r2SCANh predicts that Mo2WO8 in P-3m1 has a density of 4.88 g cm⁻³ and an E_compound − E_competing phases of 116 meV/atom.